AgBi2InS5 (Cmc21)
functional: r²SCAN
ΔE$_{hull}$: 46 meV per atom
cohesive energy of the solid: 3.18 eV per atom
theoretical density: 6.03 g cm⁻³
DFT+SOC formation energy: -0.383 eV per atom

Br$_{6}$CdCe (C2/m, #12)
functional: r²SCAN+rVV10 shifted to the HSE06 gap
computed offset of the absorption onset above the band gap: 0.17 eV
direct absorption edge (α = 10 μm⁻¹): 2.57 eV
direct absorption coefficient at 589 nm: 0.00 per μm
ideal solar cell efficiency for a 0.5 μm thick absorber with direct absorption only: 12.4 %